At the DFT (PBEsol) level, a 2D sheet of Y2Se3 (yttrium selenide) (on the lattice of Bi2Se3) shows an ionization potential of 6.64 eV.